a film of cubic ZrW2(100) on monoclinic HfTe3(001) was studied in r2SCAN+rVV10, where its separation work equals 2.51 J/m², its minimum interfacial distance equals 2.70 angstrom and its contact potential Vc equals -1.42 eV.